DFT results

Calculations on ZnHgSTe (space group P3m1) with Stillinger-Weber (force field) (remark: doubtful: the cell and its end members may not have kept one structure) yield an enthalpy of mixing ΔH_mix from the P3m1 end members Zn2STe and Hg2STe of -12.76 meV per atom.